{"compound": "MgV4S8", "space_group": "R-3m", "method": "r²SCAN", "minimum vanadium–sulfur bond distance d_min [angstrom]": 2.37, "minimum magnesium–sulfur bond distance d_min [angstrom]": 2.56}